[HSE06-D3(BJ)//r²SCAN+rVV10] SiO₂(101) (α-cristobalite, 4.9 Si-H/nm²), reaction Ru(PhEt)(Et-chd) → Ru(PhEt)* + Et-chd (with further changes of bonds; Ru(PhEt)(Et-chd) = (1-ethyl-1,4-cyclohexadiene)(ethylbenzene)ruthenium), supercell area of 1.63 nm² (remark: not checked against measurements; other bonds change too): reaction energy (from the separated reactants to the separated products) = 0.90 eV
[transition-state theory on optB88-vdW//r²SCAN+rVV10] bare Ru(0001), HfCl4 adsorbed on a full inhibitor layer of 1-hexene (bound by BuCHCH2 → C6H11* + ½ H2; 4.4 per nm²), less one molecule per cell,, 1.57 nm² cell (remark: not checked against measurements; it binds more strongly between the inhibitors; rates may be too high at low temperature; with estimated vibrations): Arrhenius activation energy of molecular desorption (250 °C) = 0.79 eV, log10 of the rate constant of molecular desorption in s⁻¹ (150 °C) = 7.0, log10 of the rate constant of molecular desorption in s⁻¹ (250 °C) = 8.8, log10 of the rate constant of molecular desorption in s⁻¹ (350 °C) = 10.1
[r²SCAN+rVV10] bare Cu(111), reaction C8H18O3P* + H2O → OctPO3H2 + OH* at a full inhibitor layer of octylphosphonic acid (bound by OctPO3H2 → PC8H18O3* + ½ H2; 5.4 per nm²), 1.48 nm² cell (remark: an unconfirmed saddle; other bonds change too): Bader charge of the reacting H atom at the transition state = 0.65 e
[transition-state theory on optB88-vdW//r²SCAN+rVV10 (no better than guessing on published processes)] clean Co(0001) vs. amorphous SiO₂ with 4.1 OH/nm², initial uptake of tetraisopropoxohafnium with no inhibitor, p_precursor = 10 Pa (remark: r2SCAN+rVV10 missed its lab check on sticking probabilities; first steps on ideal surfaces, not a film's selectivity; one patch of a glass that a learned potential made; the slab has a lower form; this approach missed its lab check on selectivity; uptake on Co(0001) may be too high): log10 of the uptake rate on Co(0001) over that on SiO2 (150 °C) = 0.0, log10 of the uptake rate on Co(0001) over that on SiO2 (250 °C) = 0.0, log10 of the uptake rate on Co(0001) over that on SiO2 (350 °C) = 0.0
[transition-state theory on optB88-vdW//r²SCAN+rVV10] clean TiN(100), RuO4 adsorbed on a full inhibitor layer of octylphosphonic acid (bound by OctPO3H2 → PC8H18O3* + ½ H2; 5.0 per nm²), less one molecule per cell,, supercell area of 1.78 nm² (remark: not checked against measurements; its electronic state is in doubt; with estimated vibrations): Arrhenius activation energy of molecular desorption (250 °C) = 4.42 eV, log10 of the rate constant of molecular desorption in s⁻¹ (150 °C) = -34.9, log10 of the rate constant of molecular desorption in s⁻¹ (250 °C) = -24.8, log10 of the rate constant of molecular desorption in s⁻¹ (350 °C) = -18.0
[optB88-vdW//r²SCAN+rVV10] β-Si₃N₄(0001) surface terminated with 6.0 Si-H and 6.0 NH groups per nm², reaction Si-H* + Ru(tmm)(CO)3 → Si-Ru(CO)3(tmm·H)* (Ru(tmm)(CO)3 = tricarbonyl(trimethylenemethane)ruthenium), supercell area of 1.50 nm² (remark: r2SCAN+rVV10 missed its lab check on barriers; from a constrained structure, not a true saddle): activation barrier (from the adsorbed state) = 1.86 eV, transition-state energy (relative to the separated reactants) = 1.22 eV
[transition-state theory on rev-vdW-DF2//r²SCAN+rVV10] clean Ir(111), reaction MoCl5 → MoCl5* (between the inhibitors) at a full inhibitor layer of (dimethylamino)trimethylsilane (bound by SiMe3(NMe2) → SiC5H14N* + ½ H2; 1.9 per nm²), cell footprint 1.59 nm², gas pressure set to 10 Pa (remark: not checked against measurements; from a constrained structure, not a true saddle; the adsorbed precursor is ionized, so this holds only at about one per cell; the inhibitors move aside, over an unknown barrier; the product can fall back, so it assumes a further step that takes 1 s; the top may be a constrained point on the way into the layer; the top may be too high; with estimated vibrations): log10 of the net rate per site in s⁻¹, ignoring competing reactions (250 °C) = 0.7
[ωB97M-V//r²SCAN+rVV10] amorphous Al₂O₃ surface bearing 7.2 OH groups per nm², bis(acetylacetonato)dioxomolybdenum adsorbed on a full inhibitor layer of bis(dimethylamino)dimethylsilane (bound by SiMe2(NMe2)2 + H* → SiC4H12N* + C2H7N; 1.8 per nm²), supercell area of 1.11 nm² (remark: not checked against measurements; crowded by its periodic images; one patch of a glass that a learned potential made; the slab has a lower form): molecular adsorption energy (negative if bound) = -0.86 eV
[transition-state theory on optB88-vdW//r²SCAN+rVV10 (no better than guessing on published processes)] bare Ru(0001) versus hydroxylated monoclinic ZrO2(-111), with 4.5 bridging OH per nm², initial uptake of (1,3-cyclohexadiene)(p-cymene)ruthenium with no inhibitor, precursor at 10 Pa (remark: r2SCAN+rVV10 missed its lab check on sticking probabilities; first steps on ideal surfaces, not a film's selectivity; the limits are for a further step that takes 1 s or no time; this approach missed its lab check on selectivity; uptake on Ru(0001) may be too high; uptake on ZrO2 may be too low): lower limit of log10 of the uptake rate on Ru(0001) over that on ZrO2 (150 °C) = 2.5, lower limit of log10 of the uptake rate on Ru(0001) over that on ZrO2 (250 °C) = 3.0, lower limit of log10 of the uptake rate on Ru(0001) over that on ZrO2 (350 °C) = 3.4, upper limit of log10 of the uptake rate on Ru(0001) over that on ZrO2 (150 °C) = 10.1, upper limit of log10 of the uptake rate on Ru(0001) over that on ZrO2 (250 °C) = 11.6, upper limit of log10 of the uptake rate on Ru(0001) over that on ZrO2 (350 °C) = 12.8
[rev-vdW-DF2//r²SCAN+rVV10] bare W(110), reaction MoOCl4 → MoOCl3* + Cl* at a full inhibitor layer of aniline (bound by aniline → C6H6N* + ½ H2; 2.7 per nm²), less one molecule per cell,, 1.48 nm² cell (remark: not checked against measurements; from a constrained structure, not a true saddle): transition-state energy (relative to the separated reactants) = -5.02 eV
[transition-state theory on rev-vdW-DF2//r²SCAN+rVV10] clean distorted cubic-phase TaN(100), reaction Hf(NMe2)4 → C8H23HfN4* + H* (by C-H scission, on the surface's metal atoms; Hf(NMe2)4 = tetrakis(dimethylamido)hafnium) at a full inhibitor layer of aniline (bound by aniline → C6H6N* + ½ H2; 3.9 per nm²), cell footprint 1.54 nm², gas pressure set to 10 Pa (remark: not checked against measurements; a product has no bond to the surface, and might desorb; from a constrained structure, not a true saddle; its electronic state is in doubt; the ideal slab's distortion is peculiar to this cell; with estimated vibrations): log10 of the reverse rate constant in s⁻¹ (250 °C) = -6.9
[transition-state theory on r²SCAN+rVV10] bare Pt(111), H2 adsorbed on a full inhibitor layer of pyridine (bound by pyridine → C5H4N* + ½ H2; 4.2 per nm²), 1.67 nm² cell, gas at 10 Pa (remark: this method missed its lab check on layers' densities and losses): log10 of the equilibrium fractional coverage by the intact molecule, ignoring reactions (250 °C) = -7.7
[transition-state theory on optB88-vdW//r²SCAN+rVV10] AlN(0001), with NH2 on three in four of the top Al atoms and NH3 on the rest, carrying the product of Mo(PhEt)2 → Mo(PhEt)* + PhEt, reaction Mo(PhEt)* + H2 → MoH(PhEt·H)*, cell footprint 1.00 nm², gas pressure set to 10 Pa (remark: not checked against measurements; a higher saddle may lie on the way; a lower path may exist; its electronic state is in doubt; the adsorbed and transition states count from slightly different forms of the surface; the polar slab has an unscreened field; the precursor's own reaction is doubtful; the reference surface relaxed to a lower form; with estimated vibrations): log10 of the rate constant of the reaction from the adsorbed state in s⁻¹ (250 °C) = 2.6
[rev-vdW-DF2//r²SCAN+rVV10] amorphous HfO2 with 6.7 OH per nm², reaction O-H* + Hf(NMe2)4 → O-Hf(NMe2)3* + HNMe2 (Hf(NMe2)4 = tetrakis(dimethylamido)hafnium) at a full inhibitor layer of FC6H4NH2 (bound by FC6H4NH2 + OH* → C6H5NF* + H2O; 3.3 per nm²), less one molecule per cell,, 1.19 nm² cell (remark: not checked against measurements; one patch of a glass that a learned potential made): transition-state energy (relative to the separated reactants) = -0.22 eV, activation barrier (from the adsorbed state) = 0.70 eV, shift of the transition-state energy by the inhibitor (inhibited less uninhibited surface, each at its best site) = 1.45 eV, reaction energy (from the separated reactants to the adsorbed products) = -1.18 eV, reaction energy (from the separated reactants to the separated products) = -1.07 eV
[transition-state theory on optB88-vdW//r²SCAN+rVV10] Si0.5Ge0.5(100), with OH on each dimer's Si and H on its Ge, on alternate sides of the row, HfCl4 adsorbed on a full inhibitor layer of (dimethylamino)trimethylsilane (bound by SiMe3(NMe2) + H* → SiC3H9* + C2H7N; 3.3 per nm²), 1.22 nm² cell, gas at 10 Pa (remark: not checked against measurements; one random arrangement of the alloy; with estimated vibrations): log10 of the equilibrium fractional coverage by the intact molecule, ignoring reactions (250 °C) = -8.9
[transition-state theory on r²SCAN+rVV10] disordered RuO2 layer on Ru(0001), with 3.8 OH per nm² (a model of ruthenium's native oxide), tetrakis(dimethylamido)hafnium adsorbed on a full inhibitor layer of acetylacetone (enol) (bound by Hacac + OH* → C5H7O2* + H2O; 2.5 per nm²), 1.57 nm² cell, gas at 10 Pa (remark: not checked against measurements; its electronic state is in doubt; one patch of a glass that a learned potential made; with estimated vibrations): log10 of the equilibrium fractional coverage by the intact molecule, ignoring reactions (250 °C) = -4.4
[transition-state theory on ωB97M-V//r²SCAN+rVV10] hydroxylated rutile SnO₂(110) carrying 4.7 terminal OH per nm² and 4.7 bridging OH per nm², reaction O-H* + MoF6 → O-MoF5* + HF, cell footprint 1.29 nm², gas pressure set to 10 Pa (remark: r2SCAN+rVV10 missed its lab check on sticking probabilities; a lower path may exist; a proton moves first, over the path's highest saddle; includes a surface proton's move; other bonds change too; sensitive to the slab's thickness): Arrhenius activation energy of the reaction from the adsorbed state (250 °C) = 0.34 eV, log10 of the rate constant of the reaction from the adsorbed state in s⁻¹ (250 °C) = 10.3
[r²SCAN+rVV10] clean Mo(110), reaction InCp → C5H4In* + H* (by C-H scission; InCp = (cyclopentadienyl)indium) at a full inhibitor layer of aniline (bound by aniline → C6H6N* + ½ H2; 2.6 per nm²), supercell area of 1.54 nm² (remark: an unconfirmed saddle; the inhibitors move aside, over an unknown barrier): Bader charge of the reacting Mo atom at the transition state = 0.45 e, Bader charge of the reacting C atom at the transition state = -0.33 e, Bader charge of the reacting H atom at the transition state = -0.11 e
[transition-state theory on ωB97M-V//r²SCAN+rVV10] hydroxylated monoclinic ZrO2(-111), with 4.5 bridging OH per nm², carrying the product of Ru(C6H6)(chd) → Ru(C6H6)* + chd, reaction Ru(C6H6)* + H2 → RuH(C6H6·H)*, cell footprint 1.33 nm², gas pressure set to 10 Pa (remark: not checked against measurements; a lower path may exist; the path runs on past a lower product; with estimated vibrations): log10 of the reverse rate constant in s⁻¹ (250 °C) = 8.9
[transition-state theory on rev-vdW-DF2//r²SCAN+rVV10] H/Si(110) (1 H on each first-layer Si), reaction Si3H8 → SiH(SiH3)2* + H* (opening one of the surface's Si-Si bonds), cell footprint 1.25 nm², gas pressure set to 10 Pa (remark: this method missed its lab check on sticking probabilities; the product can fall back, so it assumes a further step that takes 1 s; with estimated vibrations): log10 of the net rate per site in s⁻¹, ignoring competing reactions (150 °C) = -24.7, log10 of the net rate per site in s⁻¹, ignoring competing reactions (250 °C) = -20.3, log10 of the net rate per site in s⁻¹, ignoring competing reactions (350 °C) = -19.0, log10 of the net rate per site in s⁻¹, ignoring competing reactions (450 °C) = -18.2
[r²SCAN+rVV10] Cu2O(100) with 5.6 bridging OH per nm² (a model of copper's native oxide), carrying the product of O-H* + Mo(NMe2)4 → O-Mo(NMe2)3* + HNMe2, H2 adsorbed, supercell area of 1.43 nm²: change in the cell's dipole moment on adsorption (positive if its positive end points outward) = -0.04 e Å, zero-point correction to the adsorption energy = 0.06 eV, harmonic entropy of adsorption (250 °C, 1 bar) = -79 J/(mol K)